Calculated properties

| crystal | case | theory | remark | Fermi level above the amorphous InGaZn₄O₇ VBM at which charge states +4 and +3 have equal formation energy [eV] | Fermi level above the amorphous InGaZn₄O₇ VBM at which charge states +3 and +2 have equal formation energy [eV] | Fermi level above the amorphous InGaZn₄O₇ VBM at which charge states +2 and 0 have equal formation energy [eV] |
|---|---|---|---|---|---|---|
| O vacancy with 2 N in place of 2 O beside it near the interface of amorphous Al₂O₃ on amorphous InGaZn₄O₇ | 0.2 Å into the amorphous Al2O3 from interface 1 | TASK | one site in one model; the glass itself may hold the carrier; includes a wider rearrangement of the stack; the same calculation in HSE06 missed its lab check | 0.04 | 0.60 | 0.96 |